BaMn2Sn2 (space group I4/mmm); PBEsol+DMFT; largest long-lived d-shell local moment in the paramagnetic state: 3.568 Bohr magnetons; max. instantaneous d moment: 3.694 Bohr magnetons
stannite Cu2MnSnSe4 (space group I-42m), +2% biaxial (001) strain at constant perpendicular cell length; PBEsol+DMFT; largest long-lived d-shell local moment in the paramagnetic state: 4.527 Bohr magnetons; max. instantaneous d moment: 4.568 Bohr magnetons
ordered MnAl0.75Ga0.25Ge (space group I4mm); PBEsol+DMFT; largest long-lived d-shell local moment in the paramagnetic state: 2.134 Bohr magnetons; max. instantaneous d moment: 2.704 Bohr magnetons
TiMn2O6 (space group P-31m); PBEsol+DMFT (remark: not the ground state); largest long-lived d-shell local moment in the paramagnetic state: 2.891 Bohr magnetons; max. instantaneous d moment: 3.102 Bohr magnetons
SrNbNO2 (space group P4mm), +1.5% shear strain between [100] and [001]; PBEsol+DMFT; largest long-lived d-shell local moment in the paramagnetic state: 0.065 Bohr magnetons; max. instantaneous d moment: 1.454 Bohr magnetons
Fe6Co2NiSi3 (space group Imm2); PBEsol+DMFT; largest long-lived d-shell local moment in the paramagnetic state: 2.414 Bohr magnetons; max. instantaneous d moment: 2.656 Bohr magnetons
L21 ZrPd2Al; PBEsol+DMFT; largest long-lived d-shell local moment in the paramagnetic state: 0.014 Bohr magnetons; max. instantaneous d moment: 0.776 Bohr magnetons; quasiparticle mass renormalization: 1.016
Pd (space group R-3m); PBEsol+DMFT; largest long-lived d-shell local moment in the paramagnetic state: 0.142 Bohr magnetons; max. instantaneous d moment: 0.735 Bohr magnetons; quasiparticle mass renormalization: 1.303
alpha-Ti (space group P63/mmc), +3% shear strain between [11-20] and [1-100]; PBEsol+DMFT; largest long-lived d-shell local moment in the paramagnetic state: 0.127 Bohr magnetons; max. instantaneous d moment: 1.679 Bohr magnetons; quasiparticle mass renormalization: 1.210
Co3In2Ge2 (space group Immm); PBEsol+DMFT; largest long-lived d-shell local moment in the paramagnetic state: 0.239 Bohr magnetons; max. instantaneous d moment: 1.383 Bohr magnetons; quasiparticle mass renormalization: 1.483
L12 CrPt3 (space group Pm-3m), -0.75% biaxial strain in the (001) plane; PBEsol+DMFT; largest long-lived d-shell local moment in the paramagnetic state: 3.478 Bohr magnetons; max. instantaneous d moment: 3.732 Bohr magnetons
CoPdPt2N (space group P4/mmm); PBEsol+DMFT; largest long-lived d-shell local moment in the paramagnetic state: 1.342 Bohr magnetons; max. instantaneous d moment: 1.750 Bohr magnetons; quasiparticle mass renormalization: 2.327